Cs2Cd2AsBi [P4mm], Ga substituting for Cd, 1 in 8 / vdW-DF2 / density of states within about 0.4 eV of the Fermi level 0.141 states/eV per atom
tetragonal CuNi2 [I41/amd, no. 141] / HISS / density of states within about 0.4 eV of the Fermi level 0.238 states/eV per atom / spin polarisation near the Fermi level -15.24 % / largest spin moment on one atom 0.949 μB
body-centered cubic V, substitutional Na dopant, substituted fraction x = 1/32 / TM / density of states within about 0.4 eV of the Fermi level 1.552 states/eV per atom
triclinic SnV3O8 [P1, no. 1], Cr atom occupying a vanadium lattice site (site 3 of 3), substituted fraction x = 1/9 / PBEsol (remark: doubtful: it relaxed to a cell whose proportions differ from the given one's by over 8%) / density of states within about 0.4 eV of the Fermi level 0.354 states/eV per atom / spin polarisation near the Fermi level 71.40 % / net spin moment of the cell 10 μB / largest spin moment on one atom 2.274 μB